Crystal, System, Theory, Remark, Lowest-formation-energy charge state with the Fermi level at the valence band edge of amorphous InGaZnO4 [e], "q(EF = E_CBM), a-InGaZnO4 [e]"
complex of one oxygen vacancy and 2 chlorine atoms near the a-Al2O3/a-InGaZnO4 interface, "a-InGaZnO4 side of interface 1, d = 0.2 Å", TASK, one site in one model; shallow levels aren't counted, 2, 0.00
complex of one oxygen vacancy and 2 fluorine atoms near the a-SiO2/a-InGaZnO4 interface, "a-SiO2 side of interface 1, d = 5.6 Å", HSE06, one site in one model; shallow levels aren't counted; the defect moves or rebonds away from this site, 2, 0.00